First-principles data

Q: What does SevenNet-0 (machine-learned potential) give for Ta substituting for Ti in Ti2SiAs3 (space group P-4m2) (1 in 8)?
A: The ΔE_sub is 0.61 eV.

Q: What does SevenNet-0 (machine-learned potential) give for Si incorporated on the C sublattice (SiC) (site 1 of 2) in Hf₈C₄N (space group R3̄m) (substitution level 1/8)?
A: The ΔE_sub is 2.30 eV.

Task: estimate the DFT-HSE06 result for Mn incorporated on the Ti sublattice (MnTi) (site 2 of 3) in Ti₃TaGa₂N₂ (space group P3m1) (substitution level 1/12).
Answer: ΔE_sub 2.06 eV

Q: What does MACE-MPA-0 (machine-learned potential) give for Ta incorporated on the Mg sublattice (TaMg) in Mg₂C₃ (space group Pnnm) (substitution level 1/16)?
A: The ΔE_sub is 0.35 eV.

Q: What does DFT-r2SCAN give for Ge incorporated on the Sb sublattice (GeSb) in Al₆PAs₄Sb (space group Pm) (substitution level 1/4) (remark: doubtful)?
A: The ΔE_sub is 0.83 eV.

Q: What does PET-OMat-S (machine-learned potential) give for Cd incorporated on the Sb sublattice (CdSb) (4-fold site) in LaCu₂Sb₂ (space group Cmme) (substitution level 1/12)?
A: The ΔE_sub is -0.10 eV.

Q: What does r2SCAN+SOC give for Pb substituting for Sn (next to 1 Ge and 3 Sn) in Sn5Ge2Si5 (space group Pm) (1 in 10) (remark: doubtful: it includes the strain energy of another functional's geometry)?
A: The ΔE_sub is 0.49 eV.

Q: What does DFT-HSE06 give for Ag incorporated on the Zn sublattice (Ag_{Zn}) (site 2 of 2) in α-Zn₃V₂O₈ (substitution level 1/6)?
A: The ΔE_sub is 3.90 eV.

Task: estimate the DFT-PBEsol result for Se incorporated on the Ge sublattice (SeGe) in alpha-PbO2-type GeO₂ (substitution level 1/8).
Answer: ΔE_sub 4.27 eV

Task: estimate the DFT-PBEsol result for Cl incorporated on the O sublattice (ClO) (site 1 of 4) in Ba₄Ru₃O₁₀ (space group Cmce) (substitution level 1/20) (remark: doubtful).
Answer: ΔE_sub 1.71 eV

Task: estimate the r2SCAN+SOC result for Ta incorporated on the Nb sublattice (TaNb) (site 2 of 4) in Nb₄MoCN₄ (space group P3m1) (substitution level 1/16) (remark: doubtful: it includes the strain energy of another functional's geometry).
Answer: ΔE_sub 0.01 eV

Q: What does DFT-HSE06 give for Fe substituting for Ti in beta-Al2TiO5 (space group Cmcm) (1 in 6)?
A: The ΔE_sub is 6.23 eV.

Q: What does r2SCAN+D3(BJ) give for F substituting for O in YAgPd6O8 (space group Pm-3) (1 in 16) (remark: doubtful: it includes the strain energy of another functional's geometry)?
A: The ΔE_sub is -0.07 eV.

Task: estimate the DFT-PBEsol result for Ru incorporated on the Rh sublattice (RuRh) (4-fold site) in La₂Rh₃PtP₄ (space group C222) (substitution level 1/9).
Answer: ΔE_sub 0.29 eV

Task: estimate the DFT-r2SCAN result for Cd substituting for In (site 2 of 3) in MgZr2In5 (space group Pbam) (1 in 20).
Answer: ΔE_sub -0.15 eV

Q: What does PET-OMat-S (machine-learned potential) give for Ag substituting for Pb in PbHfO3 (space group R3c) (1 in 6)?
A: The ΔE_sub is 2.53 eV.